r²SCAN predicts that ordered Ge1.5Sn1.5Pb [C2] has an average volume per atom of 32 A^3/atom.
r²SCAN predicts that Co4 Mn1 Pt4 [I4/mmm] has an average volume per atom of 13 A^3/atom.